formula; case; theory; remark; result
dimerized Si(100) (2×1) with a single Cl chemisorbed on every dimer atom; one impact of a neutral 50 eV Ar atom, incident along the normal, on a line that passes 0.51 Å from Cl 1.9 Å above the top and 0.27 Å from Si at the top, slab at 0 K, depths below the host's highest atom, negative above it; r2SCAN molecular dynamics; one trajectory, not a mean; E_k(slab) after 376 fs 12.72 eV
the reaction AlCpI* → Al(Cp)* + I* on Al/Ni-terminated NiAl(110); -; rev-vdW-DF2; "this method missed its lab check; no saddle was found on the path"; energy of the highest point on the proposed path relative to the adsorbed reactant 0.00 eV